According to harmonic transition-state theory on RPBE//rev-vdW-DF2, the reaction C2H4* → CH2CH* + H* on Al/Cu-terminated η2-CuAl(001) (axes b < c < a) has a log10 of the forward rate constant in s⁻¹ (200 °C) of -0.5, a log10 of the forward rate constant in s⁻¹ (300 °C) of 1.9, a log10 of the forward rate constant in s⁻¹ (400 °C) of 3.6, a log10 of the backward rate constant in s⁻¹ (300 °C, per site at unit coverages) of 8.9 and a log10 of the reaction probability per collision from the gas (300 °C) of -8.1.
At the transition-state theory with Eckart tunneling on r²SCAN-D4//ωB97X-D3(BJ) level, the vapor-phase conversion of RuCl4 to Ru(CH3N(CH3)NH)Cl3 by protonolysis with (CH3)2NNH2 (byproduct HCl) (remark: the same calculation in ωB97M-V missed its lab check on rates; in ωB97M-V at 300 °C it's limited by collisions, so only an upper bound; a ground state's spin is unsure; overstated, as the saddle lies below the reactants) shows a log10 of the rate constant in cm³ molecule⁻¹ s⁻¹ (100 °C, high-pressure limit) of -9.5, a log10 of the rate constant in cm³ molecule⁻¹ s⁻¹ (200 °C, high-pressure limit) of -9.5, a log10 of the rate constant in cm³ molecule⁻¹ s⁻¹ (300 °C, high-pressure limit) of -9.8 and a log10 of the rate constant in cm³ molecule⁻¹ s⁻¹ (400 °C, high-pressure limit) of -10.4.
At the RPBE//rev-vdW-DF2 level, SiH2Cl2* → SiH2Cl* + Cl* on Si-terminated C54-TiSi2(111) with preadsorbed CH3CH(CH3)O at 4.4 nm⁻² (lateral cell area: 1.36 nm²) (remark: not checked against measurements; the surface itself rearranges; the layer rearranges into a lower form than its reference; an adsorbed state may be short-lived; the layer rearranges into a higher form than its reference, and a lower one may exist; the layer has a lower arrangement that the search missed; the search may have missed a lower arrangement of the layer) shows a reaction energy (each species adsorbed separately) of 1.97 eV.
According to ωB97X-D3(BJ), the gas-phase oxygen transfer Rh(MeCp) + N2O → RhO(MeCp) + N2 (remark: spin-contaminated) has a transition-state entropy at 298 K and 1 bar (relative to the separated reactants, singlet path) of -163.0 J/(mol K) and a zero-point contribution to the transition-state enthalpy (relative to the separated reactants, singlet path) of 0.1 kJ/mol.
At the r²SCAN+rVV10 level, hydroxylated monoclinic ZrO2(001), with 7.5 bridging OH per nm², after adsorbing 0.9 HF per nm² (1.07 nm² cell) shows a highest occupied level of the slab's upper half (relative to vacuum) of -7.14 eV and a lowest unoccupied level of the slab's upper half (relative to vacuum) of -2.77 eV.
According to HSE06 on r²SCAN geometries, an O atom (bonded to 3 In; 3.50 Å from the defect) at an O vacancy holding one H (charge +1; as H on metal; the missing O was bonded to 3 In; nearest metals In at 2.1 Å, In at 2.3 Å, In at 2.4 Å, Zn at 3.1 Å and In at 3.8 Å) in amorphous oxide of In and Zn in the atomic ratio 5:1 (remark: such values missed their lab check; a learned potential made the glass) has a quadrupole coupling C_Q of ¹⁷O of 3.23 MHz.
According to rev-vdW-DF2 on r²SCAN+rVV10 geometries, the reaction Nb-O + NH3 → Nb-NH2 + H-O of one molecule with one Nb-O bond in Nb2O5 with an amorphous structure (lowest located in a site search for this bond type) (remark: the same calculation in r2SCAN+rVV10 missed its lab check on reaction energies; a learned potential made the glass; the search is unsure in glasses with a metal) has a reaction energy (from the free gas and the empty glass, negative if favourable) of -1.01 eV.
At the r²SCAN on HSE06 geometries level, Be on B's site next to C on N's site in h-BN [P63/mmc] (at the measured lattice, charge +1, spin 1/2, about Cs symmetry, nucleus: Be with 3 N at 1.67 to 1.88 Å and 1 C at 1.75 Å, part of the defect, 1.67 Å from the atom with the most spin) shows an isotropic ⁹Be hyperfine coupling a of 4.30 MHz, an axial ⁹Be hyperfine coupling b (A∥ = a + 2b) of 0.37 MHz, a quadrupole coupling eQVzz/h of ⁹Be of 0.37 MHz and a net spin on the atom (in its Voronoi cell) of 0.025 electrons.
At the r²SCAN+rVV10 level, one HCl molecule in amorphous SiO2 of ordinary density, built by bond switching (at one cell's bottleneck, in a ring of 7 Si and 7 O atoms, centred 2.13 Å from the nearest atom of the undisturbed glass, closest contact H to O 1.65 Å, at the transition state) (remark: the glass is a bond-switching model) shows a harmonic wavenumber of the guest with the glass held still (highest mode) of 2550 cm-1, a harmonic wavenumber of the guest with the glass held still (2nd highest mode) of 710 cm-1, a harmonic wavenumber of the guest with the glass held still (3rd highest mode) of 460 cm-1, a harmonic wavenumber of the guest with the glass held still (4th highest mode) of 290 cm-1 and a harmonic wavenumber of the guest with the glass held still (5th highest mode) of 220 cm-1.
According to spin-polarized r²SCAN+rVV10 on geometries relaxed without spin, a shorted capacitor of tetragonal (P4mm) PbTiO3 (001) between RuO2-ended SrRuO3(001) electrodes (17 cation planes thick, ending in PbO, cubic perovskite SrRuO3 strained to fit the film, abrupt single-domain model, with Ca in place of all the outermost cations at its top interface, polarized toward the top interface) (remark: the same calculation in HSE06 missed its lab check; sensitive to spin; a band edge is near the Fermi level in r2SCAN+rVV10, so carriers may spill into the film) has an electron barrier (interface that the polarization points away from) of 1.20 eV, an electron barrier (interface that the polarization points toward) of -0.11 eV, a hole barrier (interface that the polarization points away from) of 0.76 eV and a hole barrier (interface that the polarization points toward) of 2.07 eV.
According to r²SCAN with half a core hole, an O atom (neighbours Ga at 1.80 Å (which has 4 O), In at 2.05 Å (5 O), In at 2.21 Å (6 O)) in amorphous oxide of In and Ga in the atomic ratio 1:1 (melt-quench model no. 8, without defects, 1 eV smearing, energy calibration from the experimental ZnO peak position) (remark: not checked against measurements; a learned potential made the glass) has a peak cross-section of the O K-edge absorption (1st of 4 peaks) of 0.84 Mb, a peak cross-section of the O K-edge absorption (2nd of 4 peaks) of 0.78 Mb, a peak cross-section of the O K-edge absorption (3rd of 4 peaks) of 1.05 Mb and a peak cross-section of the O K-edge absorption (4th of 4 peaks) of 0.95 Mb.
According to r2SCAN, N_O with added H near the a-Al2O3/a-InGa3Zn2O8 interface (6.3 Å from interface 1 on the amorphous InGa3Zn2O8 side) (remark: one site in one model; includes a wider rearrangement of the stack; an unsure charge correction; not checked against measurements) has a binding energy (positive if bound) relative to interstitial H 5.5 Å into the amorphous InGa3Zn2O8 (Fermi level at the CBM of amorphous InGa3Zn2O8) of 0.06 eV.
At the ωB97M-V//ωB97X-D3(BJ) level, gas-phase ligand exchange between WO2Cl2 and Al(C2H5)3 to form WO2(C2H5)Cl and Al(C2H5)2Cl (remark: not checked against measurements) shows a reaction enthalpy at 298 K of -68.6 kJ/mol, a Gibbs energy of reaction at 100 °C and 1 bar of -73.2 kJ/mol, a Gibbs energy of reaction at 200 °C and 1 bar of -74.7 kJ/mol, a Gibbs energy of reaction at 300 °C and 1 bar of -76.1 kJ/mol and a Gibbs energy of reaction at 400 °C and 1 bar of -77.6 kJ/mol.
At the ωB97X-D3(BJ) level, the reactant complex of the gas-phase protolysis AlH(CH3)2 + (CH3)3CNH2 → AlH((CH3)3CNH)(CH3) + CH4 (singlet spin state) shows a Al-C distance (bond that the reaction breaks) of 1.98 Å, a Al-C Mayer bond order (bond that the reaction breaks) of 1.02, a H-N distance (bond that the reaction breaks) of 1.02 Å, a H-N Mayer bond order (bond that the reaction breaks) of 0.95, a Al-N distance (bond that the reaction forms) of 2.07 Å and a Al-N Mayer bond order (bond that the reaction forms) of 0.49.
According to LAK on r²SCAN geometries, an O atom (bonded to 2 Ga and 1 Zn; to 2 Ga and 2 Zn without the defect; 3.85 Å from the defect) at interstitial H (charge +1; as a hydroxyl; nearest metals Zn at 2.4 Å, Zn at 2.5 Å, Ga at 2.6 Å, Zn at 2.7 Å and Ga at 3.0 Å) in amorphous oxide of Ga and Zn in the atomic ratio 2:1 (remark: such values missed their lab check; a learned potential made the glass; includes a lasting rearrangement of the glass) has a quadrupole coupling C_Q of ¹⁷O of 3.64 MHz.
At the r2SCAN level, Ni interstitial in a-Zr2Al2O7 (charge -1, Fermi level at the gap centre, ⟨lowest-energy site⟩ averaged over the simulation cells) (remark: not checked against measurements; a learned potential made the glass; charge or spin leaves the guest in some cells) shows a solution energy (against bulk Ni) of 3.78 eV and a solution energy (against a free Ni atom) of -0.81 eV.